Computed values

At the PBEsol ΔSCF on r²SCAN geometries level, a Sb dopant on a La site in A-type La2O3 (charge -2, on the O site with 4 La at 2.37 to 2.45 Å, atom: Sb with 3 O at 2.17 to 2.30 Å, part of the defect) (remark: such values missed their lab check, which had only other elements) shows a Sb 3d BE shift referenced to the antimony-on-lanthanum defect with charge +2 of -1.95 eV. At the r²SCAN ΔSCF level, As on Si's site next to Sb on Si's site in diamond cubic Si [Fd-3m] (charge 0, atom: Sb with 3 Si at 2.56 to 2.57 Å and 1 As at 3.26 Å, part of the defect) (remark: such values missed their lab check, which had only other elements; one k-point can split like atoms by about 0.3 eV) shows a Sb 3d BE shift referenced to the antimony-on-silicon defect with charge +1 of -1.14 eV, an initial-state component of the Sb 3d XPS chemical shift, referenced to antimony substituting for silicon in the +1 charge state of -1.13 eV and a final-state component of the Sb 3d CLS (vs. Sb_Si with q = +1) of -0.01 eV. At the r²SCAN ΔSCF level, a Sb dopant on a Ga site in wurtzite GaN [P6_3mc] (charge 0, atom: Sb with 4 N at 2.09 to 2.67 Å, part of the defect) (remark: such values missed their lab check, which had only other elements) shows a Sb 3d BE shift referenced to the antimony-on-gallium defect with charge +2 of -2.20 eV, an initial-state component of the Sb 3d XPS chemical shift, referenced to antimony substituting for gallium in the +2 charge state of -2.17 eV and a final-state component of the Sb 3d CLS (vs. Sb_Ga with q = +2) of -0.03 eV. At the PBEsol ΔSCF on r²SCAN geometries level, Sb on Zr's site in monoclinic ZrO2 [P21/c] (charge -1, atom: Sb with 7 O at 2.04 to 2.60 Å, part of the defect) (remark: such values missed their lab check, which had only other elements) shows a Sb 3d BE shift referenced to the antimony-on-zirconium defect with charge +1 of -1.66 eV.